{"compound": "MgCdTe2", "space_group": "P4/mmm, #123", "method": "HSE06", "remark": "without LO-TO splitting", "highest Γ-point phonon frequency [cm⁻¹]": 139}
{"compound": "potassium niobium oxide (KNbO3)", "space_group": "Amm2, #38", "system": "+3.38% shear strain between [001] and [100]", "method": "LDA", "strain energy [meV per atom]": 4.106, "shear stress σ_s [GPa]": 3.166}
{"compound": "TaAlCa2O6", "space_group": "Fm-3m, #225", "method": "PBEsol", "G_H [GPa]": 109.6, "Young's modulus (Voigt–Reuss–Hill average) [GPa]": 275.2, "elastic stiffness coefficient c11 [GPa]": 346.9, "elastic stiffness coefficient c12 [GPa]": 108.4, "elastic stiffness coefficient c44 [GPa]": 103.5}
{"compound": "Ga2PSb", "space_group": "R3m, #160", "system": "+1.2% biaxial strain in the (0001) plane", "method": "MACE-MPA-0 (machine-learned potential)", "remark": "without LO-TO splitting", "highest Γ-point phonon frequency [cm⁻¹]": 349}